DFT results

compound	system	functional	remark	number of s electrons gained within the atom's sphere on introducing the defect
InGaZnO4 with an amorphous structure	In atom (with a share of the trapped electrons; neighbours O at 2.09 and 2.35 Å; nearest metal Zn at 2.77 Å; 1.39 Å from the defect) at an O vacancy (charge 0; the missing O was bonded to 2 In and 2 Zn; nearest metals In at 1.4 Å, Zn at 1.8 Å, In at 2.4 Å, Zn at 2.8 Å and In at 3.8 Å)	r2SCAN	a learned potential made the glass	0.34